Simulation summary

| Compound | Space group | Theory | Longest Sr–X distance (X = first-shell neighbor) [angstrom] |
|---|---|---|---|
| KSrVO4 (potassium strontium vanadate) | Pnma | PBE | 2.740 |